At the r2SCAN-D4//ωB97X-D3(BJ) level, the dissociation of an isolated SiF<sub>2</sub>(NH<sub>2</sub>) molecule into SiF(NH<sub>2</sub>) and F⁻ upon capture of a free electron (remark: not checked against measurements) shows an E<sub>th</sub> (thermochemical, 0 K) of 1.50 eV. At the ωB97M-V//ωB97X-D3(BJ) level, dissociative ionization of gas-phase MoOClBr by electron impact to give MoClBr⁺ + O + 2e⁻ (remark: not checked against measurements) shows an E<sub>th</sub> (thermochemical, 0 K) of 15.12 eV. According to ωB97M-V//ωB97X-D3(BJ), the gas-phase ion-pair formation e⁻ + GaMeCl → GaCl⁻ + CH3⁺ + e⁻ (remark: not checked against measurements) has an E<sub>th</sub> (thermochemical, 0 K) of 10.38 eV. At the ωB97M-V//ωB97X-D3(BJ) level, the SiHCl⁻ + Br dissociation channel of electron attachment to an isolated SiHClBr molecule (remark: not checked against measurements) shows an E<sub>th</sub> (thermochemical, 0 K) of 1.43 eV. At the ωB97M-V//ωB97X-D3(BJ) level, the gas-phase ion-pair formation e⁻ + HfCl2(OiPr) → HfCl(OiPr)⁺ + Cl⁻ + e⁻ (remark: not checked against measurements) shows an E<sub>th</sub> (thermochemical, 0 K) of 8.27 eV. At the ωB97M-V//ωB97X-D3(BJ) level, the gas-phase dissociative ionization e⁻ + TaO(OMe) → Ta(OMe)⁺ + O + 2 e⁻ (remark: not checked against measurements; spin-contaminated; a ground state's spin is unsure) shows an E<sub>th</sub> (thermochemical, 0 K) of 14.65 eV. At the ωB97M-V//ωB97X-D3(BJ) level, the gas-phase dissociative ionization e⁻ + AlCp → Al⁺ + Cp + 2 e⁻ (remark: not checked against measurements) shows an E<sub>th</sub> (thermochemical, 0 K) of 9.76 eV. At the ωB97M-V//ωB97X-D3(BJ) level, the gas-phase dissociative ionization e⁻ + W(OMe)4 → W(OMe)3 + OCH3⁺ (rearranged) + 2 e⁻ (remark: not checked against measurements) shows an E<sub>th</sub> (thermochemical, 0 K) of 11.23 eV. According to B2GP-PLYP-D3(BJ)//ωB97X-D3(BJ), the gas-phase dissociative electron attachment e⁻ + BCl3(thf) → BCl2(thf)⁻ (rearranged) + Cl (thf: tetrahydrofuran) (remark: not checked against measurements) has an E<sub>th</sub> (thermochemical, 0 K) of 3.57 eV. According to B2GP-PLYP-D3(BJ)//ωB97X-D3(BJ), the gas-phase ion-pair formation e⁻ + MoF5(NHMe) → MoF4(NHMe)⁺ + F⁻ + e⁻ (remark: not checked against measurements) has an E<sub>th</sub> (thermochemical, 0 K) of 9.01 eV. According to B2GP-PLYP-D3(BJ)//ωB97X-D3(BJ), the gas-phase dissociative ionization e⁻ + SeMe → Se + CH3⁺ + 2 e⁻ (remark: not checked against measurements) has an E<sub>th</sub> (thermochemical, 0 K) of 12.38 eV. According to r2SCAN-D4//ωB97X-D3(BJ), the gas-phase dissociative electron attachment e⁻ + SiH3(NSi2H6) → SiH3⁻ + NSi2H6 (remark: not checked against measurements) has an E<sub>th</sub> (thermochemical, 0 K) of 3.02 eV.